Calculated properties

compound  system  method  remark  result
free pair of neutral silicon and iron atoms  lowest state found, impact parameter b = 0, vs. E_cm  scalar-relativistic CCSD(T)  not checked against measurements  distance of closest approach (at 3000 eV) 0.2974 Å
free pair of neutral hafnium and thallium atoms  lowest state found, impact parameter b = 0, vs. E_cm  scalar-relativistic ωB97M-V  not checked against measurements; lacks spin-orbit coupling, which matters here  distance of closest approach (at 1 eV) 2.249 Å; distance of closest approach (at 3 eV) 2.093 Å; distance of closest approach (at 10 eV) 1.846 Å; distance of closest approach (at 30 eV) 1.579 Å; distance of closest approach (at 100 eV) 1.274 Å